NbNi14Al (space group P4/mmm, No. 123)
functional: r2SCAN
log moment slope with log volume: 1.06
hydrostatic bulk modulus: 215 GPa

FePt6Ga (space group P4/mmm)
functional: r2SCAN
log moment slope with log volume: 0.27
hydrostatic bulk modulus: 244 GPa